Relaxed structures from a DFT study of the reaction O-Ta(NMe2)4* + H2O → O-Ta(NMe2)3(OH)* + HNMe2 (co-reactant's ligand exchange; following O-H* + Ta(NMe2)5 → O-Ta(NMe2)4* + HNMe2; the grafted Ta is bonded to one O of the surface) on hydroxylated α-Al2O3(0001), with 15.3 bridging OH per nm²

They can include metastable forms, forms that only their symmetry keeps from distorting, and reference structures, such as a clean host or a free molecule. Many lattices were held, and may come from another functional. Learned potentials proposed many of the starting structures, and made any amorphous part.

A slab (49 Al, 8 C, 46 H, 4 N, 85 O and 1 Ta atoms), relaxed in r2SCAN+rVV10 with the first 35 atoms held:
193
Lattice="12.5758 0 0 -6.2879 10.891 0 0 0 25" pbc="T T F"
Al 0.001 0 6
Al 8.085 1.556 6
Al 3.594 3.112 6
Al -0.897 4.668 6
Al 7.187 6.224 6
Al 2.696 7.78 6
Al -1.796 9.335 6
O 11.002 0.59 6.137
O 1.299 1.069 6.137
O 3.871 1.453 6.137
O 6.511 2.146 6.137
O 9.383 2.625 6.137
O -0.621 3.009 6.137
O 2.019 3.702 6.137
O 4.892 4.181 6.137
O 7.464 4.565 6.137
O -2.472 5.258 6.137
O 0.401 5.737 6.137
O 2.972 6.121 6.137
O 5.612 6.814 6.137
O -4.091 7.293 6.137
O -1.519 7.677 6.137
O 1.121 8.369 6.137
O 3.994 8.848 6.137
O 6.565 9.233 6.137
O -3.37 9.925 6.137
O -0.498 10.404 6.137
O 2.074 10.788 6.137
Al 5.39 1.038 7.002
Al 0.899 2.594 7.002
Al 8.984 4.149 7.002
Al 4.492 5.705 7.002
Al 0.001 7.261 7.002
Al -4.49 8.817 7.002
Al 3.594 10.373 7.002
Al 2.696 0.519 7.282
Al 10.78 2.072 7.279
Al 6.29 3.629 7.278
Al 1.8 5.187 7.279
Al -2.696 6.744 7.275
Al 5.39 8.299 7.279
Al 0.9 9.856 7.277
O 4.278 0.071 8.277
O 6.788 0.557 8.274
O 9.601 0.93 8.275
O -0.214 1.625 8.279
O 2.296 2.127 8.295
O 5.112 2.493 8.284
O 7.872 3.174 8.276
O 10.382 3.67 8.275
O 0.622 4.045 8.289
O 3.377 4.725 8.287
O 5.885 5.22 8.277
O 8.7 5.595 8.272
O -1.12 6.292 8.27
O 1.397 6.78 8.276
O 4.205 7.149 8.277
O 6.97 7.845 8.273
O -3.092 8.34 8.271
O -0.285 8.712 8.277
O 2.479 9.4 8.275
O 4.991 9.894 8.273
O -4.774 10.27 8.273
Al 8.089 1.549 9.15
Al -0.906 4.67 9.135
Al 7.187 6.22 9.141
Al 0.002 0 9.151
Al 3.609 3.108 9.172
Al 2.694 7.781 9.153
Al -1.8 9.34 9.15
Al 5.394 1.036 9.613
Al 0.904 2.595 9.616
Al 8.974 4.144 9.607
Al 4.492 5.701 9.605
Al -0.01 7.279 9.593
Al -4.492 8.817 9.602
Al 3.594 10.364 9.607
O 7.455 4.781 10.45
O 0.177 5.639 10.431
O 8.305 7.177 10.433
O 3.807 8.726 10.449
O 6.565 9.458 10.447
O -3.179 9.816 10.447
O 8.367 0.117 10.456
O 11.188 0.472 10.461
O 1.112 0.966 10.462
O 3.867 1.684 10.453
O 6.705 2.03 10.458
O 9.206 2.516 10.459
O -0.618 3.233 10.464
O 2.213 3.618 10.539
O 4.684 4.094 10.507
O -2.294 5.142 10.468
O 2.968 6.306 10.462
O 5.801 6.692 10.454
O -1.522 7.897 10.463
O 1.313 8.242 10.456
O -0.675 10.292 10.462
Al 1.72 5.222 11.314
Al 2.702 0.511 11.371
Al 10.781 2.06 11.381
Al 6.292 3.622 11.399
Al -2.707 6.748 11.385
Al 5.397 8.29 11.383
Al 0.921 9.835 11.384
Al 8.065 1.571 11.717
Al -0.938 4.671 11.696
Al 7.191 6.237 11.696
Al 2.71 7.767 11.734
Al -1.805 9.351 11.719
Al 6.264 10.887 11.723
Al 3.599 3.134 11.776
O 5.156 2.624 12.536
O 1.598 6.604 12.55
O 6.964 0.421 12.612
H 4.816 0.613 12.639
O 9.611 1.103 12.564
O -0.418 1.532 12.614
O 2.454 1.968 12.594
H 0.358 2.117 12.598
O 7.68 3.103 12.607
O -2.028 3.55 12.623
H 8.432 3.721 12.634
O 0.621 4.257 12.565
O 6.053 5.13 12.605
O 8.716 5.77 12.55
O -1.287 6.209 12.625
H 4.481 6.403 12.609
H -0.555 6.856 12.604
O 4.255 7.346 12.582
O 6.804 7.778 12.561
O -2.955 8.232 12.559
H 7.558 8.393 12.577
O -0.264 8.859 12.565
O 2.29 9.297 12.606
O 5.119 9.763 12.577
H 3.059 9.894 12.643
O -4.763 10.426 12.55
O -2.212 10.871 12.612
O 3.28 4.476 13.059
H 7.386 0.126 13.424
H 2.834 1.653 13.42
H -1.599 3.243 13.427
H 0.705 4.721 13.403
H 6.426 4.826 13.44
H 5.385 9.403 13.428
H 9.765 1.371 13.471
H 5.242 2.896 13.474
H 8.832 5.995 13.484
H 1.77 6.378 13.5
H -2.821 8.039 13.493
H -0.129 9.144 13.47
H -4.596 10.646 13.467
H -1.965 6.32 14.177
H 0.911 2.874 14.323
H 5.854 6.912 14.311
H 5.49 1.172 14.814
Ta 3.466 4.591 14.916
O -2.627 6.596 14.867
H 3.192 7.743 14.913
H 7.095 2.903 15.097
H 1.479 8.108 15.054
H 3.789 1.445 15.219
N 1.957 6.053 15.234
H 1.279 1.478 15.339
C 1.129 2.572 15.343
N 5.004 3.181 15.304
H -0.075 6.573 15.397
C 5.708 6.867 15.385
C 2.283 7.465 15.443
C 4.81 1.744 15.464
H 0.244 4.833 15.512
H 6.606 4.526 15.613
C 6.374 3.465 15.711
H -2.31 6.27 15.713
H 5.416 7.877 15.722
C 0.631 5.818 15.777
N 4.703 5.906 15.763
N 2.297 3.251 15.857
H 6.678 6.647 15.865
H 0.238 2.756 15.969
H 5.012 1.428 16.501
H 2.399 7.699 16.514
H 6.547 3.179 16.763
H 0.612 5.893 16.88
C 2.524 2.884 17.241
C 4.534 5.851 17.201
H 2.435 1.795 17.373
H 3.615 5.317 17.48
H 3.526 3.171 17.567
H 4.442 6.863 17.62
H 5.38 5.351 17.699
H 1.788 3.355 17.913

A slab (49 Al, 6 C, 39 H, 3 N, 85 O and 1 Ta atoms), relaxed in r2SCAN+rVV10 with the first 35 atoms held:
183
Lattice="12.5758 0 0 -6.2879 10.891 0 0 0 25" pbc="T T F"
Al 0.001 0 6
Al 8.085 1.556 6
Al 3.594 3.112 6
Al -0.897 4.668 6
Al 7.187 6.224 6
Al 2.696 7.78 6
Al -1.796 9.335 6
O 11.002 0.59 6.137
O 1.299 1.069 6.137
O 3.871 1.453 6.137
O 6.511 2.146 6.137
O 9.383 2.625 6.137
O -0.621 3.009 6.137
O 2.019 3.702 6.137
O 4.892 4.181 6.137
O 7.464 4.565 6.137
O -2.472 5.258 6.137
O 0.401 5.737 6.137
O 2.972 6.121 6.137
O 5.612 6.814 6.137
O -4.091 7.293 6.137
O -1.519 7.677 6.137
O 1.121 8.369 6.137
O 3.994 8.848 6.137
O 6.565 9.233 6.137
O -3.37 9.925 6.137
O -0.498 10.404 6.137
O 2.074 10.788 6.137
Al 5.39 1.038 7.002
Al 0.899 2.594 7.002
Al 8.984 4.149 7.002
Al 4.492 5.705 7.002
Al 0.001 7.261 7.002
Al -4.49 8.817 7.002
Al 3.594 10.373 7.002
Al 2.696 0.519 7.281
Al 10.779 2.074 7.279
Al 6.29 3.63 7.278
Al 1.798 5.187 7.279
Al -2.695 6.743 7.276
Al 5.39 8.299 7.279
Al 0.9 9.855 7.277
O 4.277 0.068 8.278
O 6.788 0.559 8.274
O 9.6 0.931 8.275
O -0.214 1.624 8.28
O 2.295 2.124 8.291
O 5.109 2.491 8.28
O 7.869 3.177 8.277
O 10.381 3.67 8.273
O 0.621 4.043 8.286
O 3.374 4.728 8.284
O 5.885 5.222 8.277
O 8.698 5.598 8.273
O -1.116 6.29 8.273
O 1.4 6.779 8.277
O 4.203 7.15 8.279
O 6.971 7.846 8.275
O -3.092 8.34 8.274
O -0.282 8.711 8.274
O 2.48 9.401 8.274
O 4.992 9.893 8.275
O -4.772 10.27 8.277
Al 8.087 1.552 9.149
Al -0.902 4.667 9.141
Al 7.185 6.221 9.144
Al -1.793 9.335 9.147
Al 0.001 0.001 9.152
Al 3.604 3.11 9.159
Al 2.694 7.781 9.151
Al 5.393 1.037 9.609
Al 0.898 2.597 9.616
Al 8.972 4.147 9.605
Al 4.488 5.703 9.605
Al -0.001 7.265 9.6
Al -4.491 8.818 9.603
Al 3.592 10.368 9.607
O 0.193 5.627 10.445
O 8.307 7.186 10.45
O 1.315 8.25 10.449
O 8.363 0.12 10.455
O 11.187 0.473 10.462
O 1.112 0.967 10.465
O 3.866 1.679 10.451
O 6.697 2.034 10.46
O 9.198 2.517 10.455
O -0.625 3.23 10.463
O 2.202 3.605 10.53
O 4.682 4.086 10.487
O 7.457 4.79 10.454
O -2.297 5.144 10.456
O 2.97 6.307 10.478
O 5.8 6.707 10.451
O -1.516 7.901 10.456
O 3.808 8.731 10.451
O 6.568 9.461 10.454
O -3.18 9.811 10.458
O -0.677 10.295 10.46
Al 2.699 0.508 11.372
Al 10.773 2.063 11.38
Al 6.287 3.63 11.401
Al 1.743 5.2 11.38
Al -2.69 6.746 11.38
Al 5.401 8.304 11.383
Al 0.917 9.841 11.38
Al 12.553 0.009 11.725
Al 8.058 1.577 11.715
Al 3.59 3.118 11.738
Al -0.95 4.68 11.702
Al 7.189 6.249 11.702
Al 2.698 7.775 11.721
Al -1.805 9.354 11.713
H 4.502 6.396 12.473
O 1.556 6.645 12.548
O 6.953 0.428 12.607
H 4.832 0.603 12.645
O 9.6 1.099 12.561
O -0.427 1.539 12.618
O 2.472 1.962 12.61
H 0.321 2.16 12.608
O 5.133 2.654 12.552
O 7.664 3.104 12.607
O 10.522 3.547 12.604
H 8.413 3.725 12.643
O 0.586 4.236 12.591
O 6.017 5.149 12.554
O 8.717 5.766 12.555
O -1.318 6.211 12.609
H -0.565 6.83 12.608
O 4.252 7.332 12.582
O 6.785 7.768 12.6
O -2.936 8.225 12.595
H 7.535 8.387 12.633
O -0.267 8.872 12.566
O 2.29 9.302 12.604
O 5.124 9.768 12.583
H 3.052 9.907 12.642
O -4.764 10.428 12.557
O -2.207 10.873 12.618
O 3.168 4.533 12.902
H 7.37 0.145 13.426
H 2.914 1.613 13.392
H -1.643 3.265 13.427
H -2.556 7.941 13.431
H 5.417 9.423 13.431
H 9.754 1.369 13.467
H 5.245 2.972 13.471
H 0.629 4.659 13.453
H 6.237 4.952 13.469
H 8.862 6.014 13.469
H 1.757 6.481 13.501
H -0.122 9.173 13.465
H -4.601 10.666 13.47
H 4.722 6.818 14.325
H 1.117 2.464 14.438
Ta 3.435 4.749 14.747
H 1.568 8.265 14.992
H 5.719 1.535 15.122
H 7.171 3.434 15.083
O 4.714 6.158 15.051
H -0.068 6.539 15.061
N 5.063 3.541 15.275
N 2.019 6.213 15.252
H 3.274 7.919 15.269
H 3.977 1.721 15.363
C 1.322 2.488 15.506
H 0.386 4.882 15.501
H 6.519 5.05 15.495
C 2.267 7.621 15.548
C 4.95 2.132 15.637
C 0.642 5.932 15.646
C 6.405 3.978 15.656
H 1.642 1.478 15.822
N 2.321 3.48 15.824
H 0.379 2.692 16.041
H 2.127 7.822 16.621
H 5.092 1.981 16.719
H 6.588 3.781 16.724
H 0.472 6.172 16.707
C 2.517 3.606 17.255
H 3.296 4.344 17.484
H 2.825 2.649 17.703
H 1.592 3.93 17.755

A slab (49 Al, 6 C, 39 H, 3 N, 85 O and 1 Ta atoms), relaxed in r2SCAN+rVV10 with the first 35 atoms held:
183
Lattice="12.5758 0 0 -6.2879 10.891 0 0 0 25" pbc="T T F"
Al 0.001 0 6
Al 8.085 1.556 6
Al 3.594 3.112 6
Al -0.897 4.668 6
Al 7.187 6.224 6
Al 2.696 7.78 6
Al -1.796 9.335 6
O 11.002 0.59 6.137
O 1.299 1.069 6.137
O 3.871 1.453 6.137
O 6.511 2.146 6.137
O 9.383 2.625 6.137
O -0.621 3.009 6.137
O 2.019 3.702 6.137
O 4.892 4.181 6.137
O 7.464 4.565 6.137
O -2.472 5.258 6.137
O 0.401 5.737 6.137
O 2.972 6.121 6.137
O 5.612 6.814 6.137
O -4.091 7.293 6.137
O -1.519 7.677 6.137
O 1.121 8.369 6.137
O 3.994 8.848 6.137
O 6.565 9.233 6.137
O -3.37 9.925 6.137
O -0.498 10.404 6.137
O 2.074 10.788 6.137
Al 5.39 1.038 7.002
Al 0.899 2.594 7.002
Al 8.984 4.149 7.002
Al 4.492 5.705 7.002
Al 0.001 7.261 7.002
Al -4.49 8.817 7.002
Al 3.594 10.373 7.002
Al 2.696 0.519 7.281
Al 10.78 2.074 7.279
Al 6.29 3.63 7.279
Al 1.798 5.186 7.279
Al -2.695 6.742 7.276
Al 5.39 8.299 7.279
Al 0.9 9.855 7.276
O 4.278 0.069 8.28
O 6.789 0.559 8.276
O 9.6 0.931 8.276
O -0.214 1.623 8.278
O 2.297 2.121 8.29
O 5.109 2.489 8.281
O 7.869 3.177 8.278
O 10.38 3.67 8.273
O 0.621 4.043 8.285
O 3.377 4.729 8.284
O 5.885 5.222 8.28
O 8.697 5.599 8.274
O -1.116 6.291 8.272
O 1.401 6.779 8.275
O 4.203 7.15 8.278
O 6.972 7.847 8.274
O -3.092 8.339 8.273
O -0.282 8.711 8.274
O 2.48 9.402 8.274
O 4.992 9.894 8.276
O -4.772 10.269 8.275
Al -0.903 4.666 9.145
Al 7.185 6.224 9.148
Al 2.694 7.782 9.143
Al -1.794 9.335 9.147
Al 0.003 0.001 9.151
Al 8.089 1.554 9.151
Al 3.602 3.11 9.159
Al 5.396 1.036 9.609
Al 0.897 2.596 9.616
Al 8.975 4.149 9.606
Al 4.491 5.7 9.609
Al -0.003 7.267 9.597
Al -4.491 8.817 9.603
Al 3.594 10.371 9.607
O 0.192 5.633 10.438
O 5.799 6.716 10.443
O 1.318 8.25 10.446
O 8.365 0.118 10.458
O 11.188 0.476 10.464
O 1.111 0.962 10.459
O 3.872 1.676 10.464
O 6.698 2.034 10.463
O 9.197 2.518 10.46
O -0.626 3.231 10.457
O 2.214 3.605 10.511
O 4.683 4.071 10.487
O 7.458 4.792 10.455
O -2.293 5.142 10.459
O 2.969 6.303 10.482
O 8.306 7.185 10.452
O -1.517 7.902 10.455
O 3.81 8.73 10.45
O 6.568 9.463 10.451
O -3.179 9.809 10.457
O -0.675 10.295 10.462
Al 2.695 0.505 11.371
Al 10.778 2.069 11.384
Al 6.293 3.641 11.392
Al 1.731 5.189 11.361
Al -2.691 6.742 11.377
Al 5.407 8.309 11.379
Al 0.919 9.838 11.38
Al 12.552 0.016 11.727
Al 8.063 1.577 11.718
Al 3.591 3.111 11.74
Al -0.936 4.68 11.716
Al 7.184 6.246 11.714
Al 2.706 7.775 11.704
Al -1.805 9.349 11.712
O 6.003 5.149 12.513
H 4.538 6.412 12.512
O 1.566 6.644 12.544
O 6.958 0.424 12.611
H 4.834 0.593 12.617
O 9.604 1.1 12.564
O -0.423 1.541 12.623
O 2.426 1.977 12.574
H 0.328 2.162 12.637
O 5.139 2.631 12.568
O 7.649 3.096 12.617
O -2.047 3.548 12.61
O 0.61 4.238 12.55
O 8.719 5.762 12.552
O -1.322 6.214 12.609
H -0.571 6.834 12.613
O 4.25 7.342 12.594
O 6.788 7.776 12.592
O -2.935 8.224 12.6
H 7.543 8.389 12.615
O -0.264 8.866 12.56
O 2.291 9.288 12.612
O 5.125 9.771 12.58
O -4.763 10.424 12.551
O -2.211 10.871 12.614
H 8.385 3.731 12.669
H 3.053 9.895 12.651
O 3.221 4.51 12.904
H 7.385 0.132 13.423
H 2.726 1.664 13.43
H -1.628 3.259 13.427
H -2.544 7.926 13.426
H 5.416 9.421 13.426
H 9.77 1.368 13.469
H 5.446 2.839 13.454
H 0.777 4.534 13.468
H 5.885 5.012 13.476
H 8.871 5.989 13.47
H 1.695 6.559 13.495
H -0.099 9.137 13.465
H -4.583 10.611 13.472
H 3.639 7.111 14.266
H 4.004 1.422 14.608
Ta 3.289 4.721 14.754
O 3.17 6.63 14.991
H 5.489 7.073 15.031
H -0.433 6.09 15.141
H 7.021 6.218 15.09
H 0.904 2.747 15.186
H -0.547 3.76 15.216
H 7.166 3.923 15.214
N 5.322 4.964 15.233
N 1.266 4.835 15.286
C 5.998 6.234 15.496
C 3.573 1.621 15.593
H 5.763 2.918 15.596
C 0.476 3.655 15.615
H 1.091 6.919 15.565
H 2.639 1.039 15.694
C 6.198 3.909 15.737
C 0.508 6.01 15.708
N 3.361 3.028 15.839
H 4.28 1.201 16.324
H 6.081 6.421 16.579
H 0.369 3.521 16.703
H 6.404 4.034 16.812
H 0.241 5.94 16.776
C 3.242 3.293 17.262
H 3.02 4.352 17.45
H 2.431 2.704 17.714
H 4.174 3.048 17.791

A slab (49 Al, 6 C, 39 H, 3 N, 85 O and 1 Ta atoms), relaxed in r2SCAN+rVV10 with the first 35 atoms held:
183
Lattice="12.5758 0 0 -6.2879 10.891 0 0 0 25" pbc="T T F"
Al 0.001 0 6
Al 8.085 1.556 6
Al 3.594 3.112 6
Al -0.897 4.668 6
Al 7.187 6.224 6
Al 2.696 7.78 6
Al -1.796 9.335 6
O 11.002 0.59 6.137
O 1.299 1.069 6.137
O 3.871 1.453 6.137
O 6.511 2.146 6.137
O 9.383 2.625 6.137
O -0.621 3.009 6.137
O 2.019 3.702 6.137
O 4.892 4.181 6.137
O 7.464 4.565 6.137
O -2.472 5.258 6.137
O 0.401 5.737 6.137
O 2.972 6.121 6.137
O 5.612 6.814 6.137
O -4.091 7.293 6.137
O -1.519 7.677 6.137
O 1.121 8.369 6.137
O 3.994 8.848 6.137
O 6.565 9.233 6.137
O -3.37 9.925 6.137
O -0.498 10.404 6.137
O 2.074 10.788 6.137
Al 5.39 1.038 7.002
Al 0.899 2.594 7.002
Al 8.984 4.149 7.002
Al 4.492 5.705 7.002
Al 0.001 7.261 7.002
Al -4.49 8.817 7.002
Al 3.594 10.373 7.002
Al 2.695 0.519 7.282
Al 10.78 2.073 7.279
Al 6.29 3.63 7.278
Al 1.798 5.187 7.277
Al -2.695 6.743 7.276
Al 5.39 8.299 7.28
Al 0.9 9.856 7.277
O 4.277 0.07 8.279
O 6.788 0.559 8.275
O 9.6 0.93 8.276
O -0.215 1.623 8.278
O 2.295 2.122 8.287
O 5.11 2.492 8.283
O 7.87 3.177 8.279
O 10.38 3.669 8.273
O 0.62 4.043 8.282
O 3.38 4.729 8.279
O 5.888 5.223 8.28
O 8.699 5.597 8.275
O -1.119 6.292 8.269
O 1.399 6.781 8.275
O 4.207 7.15 8.28
O 6.971 7.844 8.278
O -3.092 8.34 8.274
O -0.284 8.712 8.275
O 2.479 9.401 8.275
O 4.992 9.893 8.276
O -4.773 10.267 8.276
Al -0.904 4.666 9.137
Al 7.189 6.221 9.147
Al -1.798 9.339 9.149
Al 0.003 -0.001 9.155
Al 8.088 1.55 9.151
Al 3.601 3.111 9.156
Al 2.695 7.781 9.152
Al 5.39 1.038 9.613
Al 0.901 2.589 9.615
Al 8.976 4.144 9.606
Al 4.494 5.703 9.605
Al -0.007 7.275 9.592
Al -4.492 8.82 9.607
Al 3.595 10.367 9.608
O 0.181 5.634 10.424
O 8.366 0.116 10.458
O 11.187 0.472 10.465
O 1.109 0.956 10.458
O 3.861 1.681 10.454
O 6.704 2.031 10.461
O 9.201 2.516 10.461
O -0.621 3.231 10.459
O 2.22 3.622 10.493
O 4.692 4.091 10.494
O 7.463 4.787 10.462
O -2.294 5.141 10.461
O 2.967 6.307 10.463
O 5.804 6.695 10.464
O 8.309 7.184 10.452
O -1.516 7.903 10.455
O 1.313 8.244 10.457
O 3.805 8.73 10.452
O 6.564 9.454 10.459
O -3.181 9.812 10.462
O -0.675 10.297 10.461
Al 1.726 5.202 11.308
Al 2.696 0.511 11.401
Al 10.781 2.064 11.383
Al 6.294 3.627 11.398
Al -2.686 6.745 11.376
Al 5.394 8.293 11.391
Al 0.918 9.837 11.381
Al 12.551 0.007 11.729
Al 8.064 1.571 11.719
Al 3.601 3.116 11.733
Al -0.937 4.679 11.706
Al 7.192 6.245 11.708
Al 2.704 7.769 11.728
Al -1.805 9.36 11.712
O 2.427 1.996 12.532
O 5.151 2.63 12.526
O 0.625 4.234 12.542
O 1.569 6.611 12.529
O 6.967 0.42 12.618
O 9.607 1.102 12.566
O -0.421 1.539 12.622
H 0.33 2.159 12.617
O 7.676 3.102 12.619
O -2.036 3.549 12.615
H 8.437 3.709 12.64
O 6.055 5.134 12.615
O 8.725 5.766 12.561
O -1.308 6.212 12.609
H 4.469 6.4 12.591
H -0.564 6.841 12.605
O 4.243 7.343 12.576
O 6.793 7.77 12.601
O -2.929 8.222 12.599
H 7.539 8.395 12.624
O -0.267 8.868 12.569
O 2.285 9.29 12.618
O 5.118 9.767 12.582
O -4.769 10.426 12.566
O -2.218 10.866 12.619
H 4.792 0.628 12.66
H 3.056 9.885 12.652
O 3.266 4.525 12.945
H 7.417 0.118 13.414
H -1.612 3.261 13.429
H 0.738 4.598 13.428
H 6.435 4.824 13.443
H -2.527 7.936 13.424
H 5.39 9.417 13.434
H 9.772 1.379 13.468
H 2.393 1.955 13.494
H 5.232 2.891 13.463
H 8.879 6.04 13.466
H 1.659 6.354 13.456
H -0.123 9.198 13.457
H -4.576 10.659 13.475
H 5.476 7.041 14.409
Ta 3.301 4.472 14.803
H 3.979 1.298 14.913
H 5.725 1.264 15.029
H -0.58 5.394 15.122
H 0.626 7.396 15.127
O 2.225 2.878 15.208
H 7.001 3.129 15.195
N 4.889 3.186 15.297
N 1.531 5.489 15.285
H 2.386 7.432 15.302
C 4.822 1.734 15.448
H 0.227 3.836 15.445
C 5.215 6.987 15.462
C 1.483 6.911 15.623
H 6.325 4.682 15.723
C 0.246 4.904 15.663
N 4.304 5.897 15.742
C 6.201 3.601 15.787
H 4.76 7.949 15.75
H 2.387 2.333 15.981
H 6.135 6.876 16.058
H 4.771 1.439 16.511
H 0.052 5.039 16.74
H 1.349 7.06 16.707
H 6.355 3.303 16.838
C 4.106 5.732 17.172
H 3.394 4.921 17.388
H 3.695 6.647 17.621
H 5.05 5.489 17.681

A slab (49 Al, 6 C, 39 H, 3 N, 85 O and 1 Ta atoms), relaxed in r2SCAN+rVV10 with the first 35 atoms held:
183
Lattice="12.5758 0 0 -6.2879 10.891 0 0 0 25" pbc="T T F"
Al 0.001 0 6
Al 8.085 1.556 6
Al 3.594 3.112 6
Al -0.897 4.668 6
Al 7.187 6.224 6
Al 2.696 7.78 6
Al -1.796 9.335 6
O 11.002 0.59 6.137
O 1.299 1.069 6.137
O 3.871 1.453 6.137
O 6.511 2.146 6.137
O 9.383 2.625 6.137
O -0.621 3.009 6.137
O 2.019 3.702 6.137
O 4.892 4.181 6.137
O 7.464 4.565 6.137
O -2.472 5.258 6.137
O 0.401 5.737 6.137
O 2.972 6.121 6.137
O 5.612 6.814 6.137
O -4.091 7.293 6.137
O -1.519 7.677 6.137
O 1.121 8.369 6.137
O 3.994 8.848 6.137
O 6.565 9.233 6.137
O -3.37 9.925 6.137
O -0.498 10.404 6.137
O 2.074 10.788 6.137
Al 5.39 1.038 7.002
Al 0.899 2.594 7.002
Al 8.984 4.149 7.002
Al 4.492 5.705 7.002
Al 0.001 7.261 7.002
Al -4.49 8.817 7.002
Al 3.594 10.373 7.002
Al 2.696 0.519 7.281
Al 10.779 2.074 7.279
Al 6.289 3.63 7.278
Al 1.798 5.187 7.279
Al -2.695 6.743 7.276
Al 5.39 8.299 7.28
Al 0.899 9.855 7.277
O 4.277 0.068 8.278
O 6.788 0.559 8.275
O 9.599 0.931 8.275
O -0.214 1.624 8.279
O 2.295 2.124 8.29
O 5.109 2.491 8.28
O 7.869 3.177 8.277
O 10.381 3.67 8.273
O 0.621 4.043 8.286
O 3.375 4.727 8.285
O 5.884 5.222 8.278
O 8.697 5.598 8.272
O -1.115 6.29 8.273
O 1.4 6.779 8.277
O 4.203 7.149 8.278
O 6.971 7.846 8.276
O -3.092 8.339 8.273
O -0.282 8.711 8.274
O 2.48 9.401 8.274
O 4.992 9.894 8.275
O -4.773 10.269 8.277
Al -0.902 4.667 9.141
Al 7.185 6.221 9.144
Al -1.793 9.335 9.147
Al 0.001 0.001 9.151
Al 8.087 1.552 9.151
Al 3.604 3.11 9.159
Al 2.693 7.781 9.15
Al 5.393 1.037 9.609
Al 0.898 2.598 9.616
Al 8.972 4.147 9.605
Al 4.488 5.702 9.606
Al -0.001 7.265 9.601
Al -4.491 8.817 9.604
Al 3.592 10.368 9.606
O 0.195 5.628 10.447
O 8.307 7.185 10.45
O 1.315 8.251 10.449
O 8.363 0.12 10.455
O 11.187 0.473 10.461
O 1.112 0.966 10.465
O 3.865 1.679 10.451
O 6.696 2.034 10.461
O 9.197 2.517 10.456
O -0.625 3.231 10.463
O 2.201 3.605 10.53
O 4.681 4.085 10.488
O 7.456 4.789 10.455
O -2.296 5.144 10.455
O 2.97 6.307 10.479
O 5.8 6.707 10.45
O -1.516 7.901 10.456
O 3.808 8.731 10.45
O 6.567 9.46 10.454
O -3.18 9.81 10.458
O -0.677 10.295 10.46
Al 2.698 0.506 11.372
Al 10.772 2.063 11.38
Al 6.287 3.629 11.405
Al 1.744 5.201 11.384
Al -2.691 6.746 11.38
Al 5.4 8.303 11.384
Al 0.917 9.841 11.38
Al 12.552 0.007 11.725
Al 8.059 1.577 11.718
Al 3.588 3.117 11.738
Al -0.95 4.68 11.701
Al 7.189 6.248 11.703
Al 2.699 7.776 11.719
Al -1.804 9.353 11.714
H 4.498 6.395 12.473
O 6.952 0.428 12.607
H 4.831 0.602 12.643
O 9.601 1.099 12.562
O -0.428 1.538 12.616
O 2.471 1.96 12.61
H 0.321 2.157 12.604
O 5.131 2.652 12.553
O 7.664 3.103 12.61
O 10.521 3.548 12.604
H 8.411 3.725 12.647
O 0.585 4.238 12.591
O 6.015 5.148 12.551
O 8.718 5.766 12.554
O -1.319 6.211 12.609
O 1.56 6.648 12.555
H -0.565 6.829 12.609
O 4.251 7.332 12.583
O 6.785 7.767 12.6
O -2.936 8.225 12.596
H 7.535 8.386 12.633
O -0.266 8.87 12.565
O 2.29 9.303 12.602
O 5.122 9.767 12.582
H 3.053 9.908 12.641
O -4.765 10.426 12.556
O -2.208 10.872 12.617
O 3.163 4.532 12.9
H 7.365 0.146 13.429
H 2.913 1.612 13.392
H -1.648 3.269 13.429
H -2.557 7.941 13.433
H 5.41 9.422 13.432
H 9.764 1.365 13.468
H 5.236 2.954 13.477
H 0.622 4.664 13.451
H 6.213 4.97 13.476
H 8.865 6.009 13.469
H 1.79 6.501 13.504
H -0.116 9.161 13.466
H -4.601 10.66 13.47
H 4.762 6.783 14.333
H 1.092 2.491 14.392
Ta 3.428 4.74 14.748
O 4.771 6.099 15.035
H 0.026 6.705 15.025
H 1.83 8.347 14.955
H 5.558 1.443 15.104
H 7.106 3.296 15.101
N 5.002 3.477 15.296
N 2.088 6.264 15.265
H 3.831 1.712 15.383
H 0.377 5.018 15.442
C 1.232 2.547 15.468
H 6.515 4.925 15.543
H 3.457 7.865 15.451
C 4.828 2.07 15.641
C 0.687 6.05 15.616
C 2.4 7.653 15.591
C 6.359 3.855 15.685
H 1.503 1.543 15.838
N 2.241 3.521 15.807
H 0.264 2.797 15.936
H 2.142 7.866 16.64
H 4.982 1.898 16.719
H 6.532 3.629 16.749
H 0.501 6.278 16.677
C 2.396 3.658 17.242
H 3.184 4.381 17.486
H 2.67 2.699 17.706
H 1.465 4.007 17.712
